Computed values

compound	symmetry	system	functional	remark	unpaired-spin count for q = +5	unpaired-spin count for q = +3
As2Se3	C2/m	interstitial Ta	r2SCAN+rVV10	the spin is unsure; a lower state may be missing; the guest may have taken a host atom's site	0.0	0.0